DFT results

We ran r²SCAN+rVV10 shifted to the HSE06 gap on hexagonal BiNa<sub>3</sub> in P6<sub>3</sub>/mmc, hexagonal and found that its n(E ⊥ c) at 589 nm is 3.88 and its refractive index at 589 nm for light polarized along c is 4.56. We ran r²SCAN+U on V<sub>2</sub>Mn<sub>2</sub>BaO<sub>8</sub> in I4<sub>1</sub>/acd, tetragonal and found that its C<sub>11</sub> is 138 GPa, its C<sub>12</sub> is 73.8 GPa, its C<sub>13</sub> is 55.5 GPa, its C<sub>33</sub> is 126 GPa, its C<sub>44</sub> is 45.5 GPa and its C<sub>66</sub> is 40.4 GPa. We ran DFT-r2SCAN on AgCu<sub>7</sub> in Cmmm, orthorhombic and found that its compression modulus is 153 GPa. When Ge2OBr2 in C2/m is calculated with r²SCAN+rVV10, the m<sub>e</sub>* at 16° from [10−1] is 0.30 mₑ, the electron effective mass along the b axis is 1.9 mₑ and the m<sub>e</sub>* at 17° from [101] is 2.3 mₑ. We ran r²SCAN+U shifted to the HSE06 gap on Co<sub>2</sub>Ag<sub>2</sub>GeO<sub>6</sub> in C2/m, monoclinic and found that its zero-frequency electronic refractive index is 2.27, its ε<sub>∞</sub> is 5.13, its optical constant n at 589 nm is 2.36, its Δn (long-wavelength limit) is 0.098, its optical anisotropy Δn (589 nm) is 0.104 and its Abbe value is 17. When V<sub>5</sub>S<sub>8</sub> in C2/m, monoclinic is calculated with r²SCAN shifted to the HSE06 gap, the zero-frequency electronic refractive index is 3.76, the ε<sub>∞</sub> is 14.1, the optical constant n at 589 nm is 3.65, the Δn (long-wavelength limit) is 0.646, the optical anisotropy Δn (589 nm) is 0.903 and the photon energy hν at the 1 per micron onset of direct absorption is 1.14 eV. When Sc2Te3 in Fdd2 is calculated with DFT-HSE06, the calculated smallest valence-to-conduction band separation at the same k-point is 0.97 eV, the calculated E<sub>g</sub> (with SOC) is 0.72 eV and the calculated spin-orbit-corrected direct band-gap energy is 0.73 eV. We ran DFT-r2SCAN on Pa<sub>2</sub>FePbO<sub>8</sub> in I-4, tetragonal and found that its formation energy is -2.74 eV atom⁻¹.